Formula	System	Method	Remark	Result
gaseous CH3SiHOSiH(CH3)2	-	ωB97M-V//ωB97X-D3(BJ)	not checked against measurements	adiabatic ionization potential with rearrangement of the cation 6.04 eV
gaseous YCl2(NH3)	name: amminedichloroyttrium	ωB97M-V//ωB97X-D3(BJ)	not checked against measurements	adiabatic IE 5.54 eV
gaseous AsMe	name: methylarsenic	ωB97M-V//ωB97X-D3(BJ)	-	adiabatic IE 8.46 eV
gaseous PtHMe2	name: hydridodimethylplatinum	ωB97M-V//ωB97X-D3(BJ)	not checked against measurements	adiabatic IE 6.94 eV
gaseous NiCl(NH2)	name: amidochloronickel	r²SCAN-D4//ωB97X-D3(BJ)	not checked against measurements; a ground state's spin is unsure	adiabatic IE 9.33 eV
gaseous HfO	name: hafnium monoxide	PBE0-D3(BJ)//ωB97X-D3(BJ)	-	adiabatic IE 7.73 eV
gaseous ScCl2(C2H4)	name: dichloro(ethylene)scandium	ωB97M-V//ωB97X-D3(BJ)	not checked against measurements	adiabatic IE 7.13 eV
gaseous PH2(iPr)	name: isopropylphosphine	r²SCAN-D4//ωB97X-D3(BJ)	not checked against measurements	adiabatic IE 8.46 eV
gaseous ZnMeI	name: iodo(methyl)zinc	PBE0-D3(BJ)//ωB97X-D3(BJ)	not checked against measurements	adiabatic IE 9.30 eV; EA (adiabatic) 0.42 eV
gaseous C2F5CH2OH	name: 2,2,3,3,3-pentafluoro-1-propanol	r²SCAN-D4//ωB97X-D3(BJ)	-	adiabatic IE 10.43 eV
gaseous CF	name: carbon monofluoride	ωB97M-V//ωB97X-D3(BJ)	-	adiabatic IE 9.10 eV; EA (adiabatic) 0.45 eV
gaseous PdF3	name: palladium trifluoride	r²SCAN-D4//ωB97X-D3(BJ)	not checked against measurements; a ground state's spin is unsure	adiabatic IE 12.29 eV